We ran r2SCAN meta-GGA on the ScYO3 (0001) surface (R-3) (terminated by Sc over 3 O) and found that its empty surface state depth below EC is 1.70 eV and its direction-averaged surface stress (tensile positive) is -2.6 N/m.
When the C14H18Cu2N2O14 (01-1) surface (P-1) (terminated by H (out of HO) over HO, 2 H, 2 H, O (out of HO) and H, from the bulk band edges) is calculated with r2SCAN+rVV10, the ionisation energy is 5.81 eV.
We ran r2SCAN+rVV10 on the Bi4Ag4Ba3 (001) surface (Immm) (terminated by Ba over 2 Ag) and found that its work function Φ is 2.01 eV.
We ran r2SCAN meta-GGA on the CuTmSi (10-10) surface (P6_3/mmc) (terminated by half a layer of Tm over CuSi) and found that its vertical relaxation of surface thulium (negative towards the centre of the slab) is -0.23 angstrom.